Nb₂TaO₇F (Cmmm, No. 65) by DFT-r2SCAN → density 6.22 g/cm³
Mg (I4/mmm) by DFT-r2SCAN (remark: elastically unstable) → density 1.79 g/cm³; vs experiment: Mg (HCP, P63/mmc): density = 1.74 g/cm³ (298 K)
Y₅Ir₄Zn intermetallic (P4/mmm, No. 123) by DFT-r2SCAN → density 10.4 g/cm³
La₄NiGa₃ intermetallic (Pmm2, No. 25) by DFT-r2SCAN → density 6.46 g/cm³
U₃Co₄Ge₇ (uranium cobalt germanide) (I4/mmm, No. 139) by DFT-r2SCAN → density 10.3 g/cm³
Mg2Pd4AuTe (R-3m) by DFT-r2SCAN (remark: elastically unstable) → density 9.92 g/cm³
UH₈C₁₄O₆ (C2/m, No. 12) by r2SCAN+rVV10 (remark: elastically unstable) → density 2.63 g/cm³
potassium hexachlorotechnetate (Fm-3m, No. 225) by r2SCAN+rVV10 → density 2.82 g/cm³
chromium dioxide (Pnma, No. 62) by r2SCAN+U → density 4.47 g/cm³; vs experiment: CrO2 (rutile, P42/mnm): density = 4.83 g/cm³
Ca₂NiSi (calcium nickel silicide) (Amm2, No. 38) by DFT-r2SCAN → density 2.95 g/cm³
Sr₂CrRuO₆ (strontium chromium ruthenium oxide) (C2/m, No. 12) by r2SCAN+U → density 5.99 g/cm³
PdPtCuAl intermetallic (F-43m, No. 216) by DFT-r2SCAN (remark: elastically unstable) → density 11.9 g/cm³
CaLaMg₂Au₄ intermetallic (P4/mmm, No. 123) by DFT-r2SCAN (remark: elastically unstable) → density 9.62 g/cm³
sekaninaite (Al₄Fe₂Si₅O₁₈) by r2SCAN+U → density 2.72 g/cm³; vs experiment: density = 2.77 g/cm³ (sekaninaite, orthorhombic)
La₂Pd₃GaAs₄ (lanthanum palladium gallium arsenide) (P-4m2, No. 115) by DFT-r2SCAN → density 7.95 g/cm³
K₃GaTe₃ (potassium gallium telluride) (P2₁/c, No. 14) by r2SCAN+rVV10 → density 3.67 g/cm³
Ba2MnPtO6 (P-3m1) by r2SCAN+U → density 7.12 g/cm³
CoPt₂Se₆ (cobalt platinum selenide) (C2/m, No. 12) by r2SCAN+rVV10 (remark: elastically unstable) → density 8.13 g/cm³
Ag₂InF₆ (silver indium fluoride) (P4₂/mnm, No. 136) by DFT-r2SCAN → density 5.42 g/cm³
InCr₄Se₈ (indium chromium selenide) (F-43m, No. 216) by DFT-r2SCAN → density 5.32 g/cm³
Sr₂FeHfO₆ (strontium iron hafnium oxide) (C2/m, No. 12) by r2SCAN+U → density 6.67 g/cm³
LaMnCoC₂ (lanthanum manganese cobalt carbide) (I-4m2, No. 119) by DFT-r2SCAN → density 7.32 g/cm³
In3Ga2F9 (R-3c) by DFT-r2SCAN → density 4.72 g/cm³
MnNa₄Cl₆F (I-4m2, No. 119) by r2SCAN+U+rVV10 → density 2.16 g/cm³